{"formula": "ordered Co2Ge0.5Si0.5", "sg": "P4/mmm, no. 123", "case": "fixed Pt4GeSi cell", "xc": "DFT-HSE06", "remark": "doubtful: the cell isn't fully relaxed", "calculated band gap [eV]": 0.00}